Simulation summary

| Formula | Space group | Case | Method | Remark | Result |
|---|---|---|---|---|---|
| alpha-quartz SiO2 | - | C_{Si}–C_{O} complex, charge +1, C1 symmetry, local vibrational mode: the 2nd highest of 3, shared by the defect's C and C | DFT-r2SCAN | - | share of the mode's kinetic energy (on the defect's C with the shorter distance to its nearest O) 0.50; share of the mode's kinetic energy (on the defect's C with the longer distance to its nearest O) 0.17; share of the mode's kinetic energy (on an O 1.28 Å from the defect's C, the higher in share of 2 such) 0.14; share of the mode's kinetic energy (on an O 1.28 Å from the defect's C, the lower in share of 2 such) 0.10; share of the mode's kinetic energy (on an O 1.35 Å from the defect's C) 0.07; angle of the motion from the c axis (for the defect's C with the shorter distance to its nearest O) 13 degrees |
| gas-phase dissociation AlH2(vinyl)⁻ → AlH(vinyl) + H⁻ | - | - | ωB97M-V//ωB97X-D3(BJ) | not checked against measurements | dissociation energy at 0 K 3.13 eV |
| B4C | Cm | interstitial Mo | DFT-r2SCAN | - | distance from the Mo atom to its nearest neighbour, B (charge +2) 1.94 Å; distance from the Mo atom to its nearest neighbour, B (charge +1) 1.94 Å; distance from the Mo atom to its nearest neighbour, B (charge 0) 1.95 Å; distance from the Mo atom to its nearest neighbour, B (charge -1) 1.97 Å; distance from the Mo atom to its nearest neighbour, B (charge -2) 1.97 Å |
| (Y, Al) co-substituted perovskite CaTiO3 (4 Y on Ca sites and 4 Al on Ti sites per 8 formula units) | - | one quasi-random cell, stress-free, space group P1, pseudocubic axes a ≤ b ≤ c | DFT (LDA) | the same calculation in r2SCAN+rVV10 missed its lab check; the perovskite cell's tilts and polarity may come from its cation order; the cell is polar, so this may be a frozen ferroelectric's response | soft-mode frequency along a 201 cm-1; soft-mode frequency along b 189 cm-1; soft-mode frequency along c 182 cm-1; soft-mode share of the ionic permittivity along a 0.31; soft-mode share of the ionic permittivity along b 0.11; soft-mode share of the ionic permittivity along c 0.12 |
| the reaction 3/2 RhSi(s) + SiH2I2(g) → 1/2 Rh3Si4(s) + 1/2 SiI4(g) + H2(g) | - | - | optB88-vdW//rev-vdW-DF2 | not checked against measurements | electronic reaction energy -0.08 eV; reaction free energy with each gas at 1 bar (200 °C) -0.25 eV; reaction free energy with each gas at 1 bar (300 °C) -0.28 eV; reaction free energy with each gas at 1 bar (400 °C) -0.31 eV |
| amorphous silicon oxyfluoride (SiOF) whose F atomic fraction is 7% (represented by Si36F8O68) | - | reaction Si-F + NH3 → Si-NH2 + HF of one molecule with one Si-F bond, at one 1.58 Å bond picked for a low transition state, with the attacked Si bonded to F at 1.58, O at 1.60, O at 1.61 and O at 1.62 Å, and the leaving F to Si at 1.58 Å, the 1st of 2 such | PBE0-D3(BJ) on r2SCAN+rVV10 geometries | the same calculation in r2SCAN+rVV10 missed its lab check on reaction energies; the glass is a bond-switching model | reaction energy (from the free gas and the empty glass, with the by-product removed to the gas, negative if favourable) 0.60 eV |
| CH3C(O)O* + O* → CH2C(O)O* + OH* on Mo(110) | - | - | optB88-vdW//rev-vdW-DF2 | the same calculation in rev-vdW-DF2 missed its lab check | activation barrier from the separately adsorbed reactants 1.40 eV |
| isolated neutral Li–Ca atom pair | - | lowest electronic state found, relative to the separate atoms | scalar-relativistic r2SCAN | not checked against measurements | interaction energy (1.3 Å apart) 8.482 eV; interaction energy (1.4 Å apart) 6.202 eV; interaction energy (1.5 Å apart) 4.701 eV; interaction energy (1.6 Å apart) 3.692 eV; interaction energy (1.8 Å apart) 2.375 eV; interaction energy (2 Å apart) 1.468 eV |
| AlN | F-43m | shear displacement of 1/2[1-10] across the (111) slip plane, in the glide set | HSE06 on r2SCAN geometries | not checked against measurements | unstable stacking fault energy (relaxed only along the normal) 8824 mJ/m² |
| amorphous phase of In-Ga-Zn-O with 2:1:1 cation stoichiometry | - | Zn atom (bonded to 4 O at 1.91 to 2.01 Å), defect-free, quenched sample 3 | LAK on r2SCAN geometries | such values missed their lab check; a learned potential made the glass | quadrupole coupling C_Q of ⁶⁷Zn -17.3 MHz |
| single O-for-Cu substitution in the uppermost atomic plane of Cu(110) | - | O relaxes off the site | r2SCAN+rVV10 on rescaled rev-vdW-DF2 geometries | the same calculation in rev-vdW-DF2 missed its lab check on pure metals; metastable, as the impurity lies lower away from the site | substitution energy (O taken from gaseous H2O minus H2, Cu returned to solid Cu) 1.17 eV; segregation energy (from the like site 3.7 Å deep, negative if this site is favored) -1.43 eV |
| amorphous InGaZnO4 | - | random O atom, defect-free | r2SCAN with half a core hole | such values missed their lab check; a learned potential made the glass | onset of the O K-edge absorption (where the cross-section reaches 0.25 Mb, with 1 eV broadening, calibrated to ZnO's measured peak, mean over the 3 sites where it's bonded to 2 In and 2 Zn) 531.57 eV; onset of the O K-edge absorption (where the cross-section reaches 0.25 Mb, with 1 eV broadening, calibrated to ZnO's measured peak, mean over the 3 sites where it's bonded to 3 In and 1 Ga) 532.02 eV; onset of the O K-edge absorption (where the cross-section reaches 0.25 Mb, with 1 eV broadening, calibrated to ZnO's measured peak, mean over the 5 sites where it's bonded to 3 In and 1 Zn) 531.63 eV; onset of the O K-edge absorption (where the cross-section reaches 0.25 Mb, with 1 eV broadening, calibrated to ZnO's measured peak, mean over the 5 sites where it's bonded to 1 In and 2 Ga) 532.36 eV; onset of the O K-edge absorption (where the cross-section reaches 0.25 Mb, with 1 eV broadening, calibrated to ZnO's measured peak, mean over the 3 sites where it's bonded to 1 In, 2 Ga and 1 Zn) 532.72 eV; onset of the O K-edge absorption (where the cross-section reaches 0.25 Mb, with 1 eV broadening, calibrated to ZnO's measured peak, mean over the 11 sites where it's bonded to 1 In, 1 Ga and 1 Zn) 531.76 eV |
| a-In-Zn-O (cation ratio In:Zn = 1:5) | - | O atom (bonded to 5 Zn; 2.92 Å from the defect) at interstitial H (charge -1; as H on metal; nearest metals Zn at 1.6 Å, In at 2.1 Å, Zn at 2.6 Å, Zn at 3.2 Å and Zn at 3.2 Å) | DFT-r2SCAN | not checked against measurements; a learned potential made the glass; usually not the lowest form at this charge; without the cell's charged background, about 0.2 eV higher per unit of positive charge; with the core hole its sign may differ | initial-state O 1s binding-energy shift (relative to its element's mean in the defect-free film) 0.06 eV; initial-state O 1s binding-energy shift (relative to the same atom without the defect) -0.05 eV |
| β-Si3N4(0001) surface with 6.0 NH2 and 6.0 NH groups per nm² | - | C atom (in C5H7O2, which has no bond to the surface; bonded to 3 H and C; one of 2 alike) of reacted acetylacetone (enol) (split into C5H7O2 (with no bond to the surface) and H (on N)), coverage 0.67 per nm² | PBEsol ΔSCF on r2SCAN+rVV10 geometries | its lab check passed, but had no case like this; other products may be lower | core-level C 1s binding energy (from the vacuum level of the adsorbate-free surface, calibrated to one measured line) 288.92 eV |
| outward H diffusion at Si-terminated C54 TiSi2(111) | - | axes a < b < c, 1.5 H atoms/nm², from its most stable site up to 2.15 Å deep to that on the surface | BEEF-vdW on rescaled rev-vdW-DF2 geometries | not checked against measurements; the clean surface is partly reconstructed | overall barrier (without zero-point energy) 0.01 eV |
| Ga-substituted rutile TiO2 (8-f.u. supercell, 2 Ga_Ti, 1 oxygen vacancy) | - | lowest arrangement found, (110) film clamped to the lattice of SnO2, space group P1, the ideal rutile cell's axes a ≤ b, single domain at 0 K and fixed strain | r2SCAN+rVV10 with PBEsol's Born charges and ε∞ | this method missed its lab check; for one orientation of the dopants; the cell is polar, so this may be a frozen ferroelectric's response; undoped rutile TiO2 comes out much too soft | mean static permittivity 37.8; static permittivity normal to the film 33.7; static permittivity along a 33.9; static permittivity along b 37.5; static permittivity along c 41.8 |
| a free monolayer of WS2 | - | - | HSE06//r2SCAN+rVV10 | a thin slab's edges, which may be those of its other face | valence band maximum relative to the vacuum level -6.12 eV; conduction band minimum relative to the vacuum level -3.79 eV |
| the reaction CH2CHCHC* → CHCHCHC* + H* on Al/Sc-terminated Al3Sc(111) | - | - | r2SCAN+rVV10//rev-vdW-DF2 | not checked against measurements | reaction energy (each species adsorbed separately) -0.37 eV |
| ZnO | - | C_{O} | DFT-r2SCAN | - | distance from the C atom to its nearest neighbour, O (charge +4) 1.16 Å; displacement of the C atom from the lattice site (charge +4) 1.25 Å; distance from the C atom to its nearest neighbour, O (charge +3) 1.22 Å; displacement of the C atom from the lattice site (charge +3) 1.34 Å; distance from the C atom to its nearest neighbour, Zn (charge +1) 2.05 Å; displacement of the C atom from the lattice site (charge +1) 0.01 Å |
| the reaction HCO* → CH* + O* on Ru(0001) | - | - | harmonic transition-state theory on RPBE//rev-vdW-DF2 | - | log10 of the forward rate constant in s⁻¹ (200 °C) 4.0; log10 of the forward rate constant in s⁻¹ (300 °C) 5.6; log10 of the forward rate constant in s⁻¹ (400 °C) 6.7; log10 of the backward rate constant in s⁻¹ (300 °C, per site at unit coverages) -4.8 |
| gaseous TeO2F | - | name: fluorodioxotellurium | binary-encounter-Bethe (BEB) theory on Hartree-Fock orbitals with an ωB97M-V threshold | not checked against measurements | total electron-impact ionization cross section at 100 eV 6.93 Å²; total electron-impact ionization cross section at 200 eV 6.02 Å²; total electron-impact ionization cross section at 500 eV 3.80 Å²; total electron-impact ionization cross section at 1000 eV 2.37 Å² |
| SiO2 on Si0.75Ge0.25(001) strained to Si | - | added F atom (bonded to 1 Si at 1.58 Å; 5.8 Å into the amorphous SiO2 from the interface) at an O vacancy with added F (charge 0; spin moment 1 μB; 3.8 Å into the amorphous SiO2 from the interface) in a stack | HSE06 ΔSCF | atoms' shifts narrowly missed their lab check; one small model of the interface; the alloy is an ordered stand-in; the mean of any spin-split line | core-level F 1s binding energy (from the valence band maximum of Si0.75Ge0.25, calibrated to one measured line) 686.68 eV |
| monoclinic HfO2 | - | As_{O}, threefold O site, charge -1, As relaxed off the site, no free-carrier scattering, 1e20 defects/cm³ | HSE06 (partly with r2SCAN force constants) + T-matrix and Boltzmann transport | the same calculation in r2SCAN missed its lab check on dopants that give free carriers; the host's anharmonic force constants fit less well than usual | mean phonon-defect scattering rate from the mass change alone (1.5 THz) 0.17 ns⁻¹; mean phonon-defect scattering rate from the mass change alone (2 THz) 0.68 ns⁻¹; mean phonon-defect scattering rate from the mass change alone (3 THz) 18 ns⁻¹; mean phonon-defect scattering rate from the mass change alone (4 THz) 14 ns⁻¹; mean phonon-defect scattering rate from the mass change alone (6 THz) 26 ns⁻¹; mean phonon-defect scattering rate from the mass change alone (8 THz) 40 ns⁻¹ |
| GaP | - | Co_{i} | G₀W₀@r2SCAN + r2SCAN relaxation energies | a lower state may be missing; less sure for a partly filled d or f shell; not converged with the cell's size; not checked against measurements | transition level above valence band (0/-1) 1.83 eV |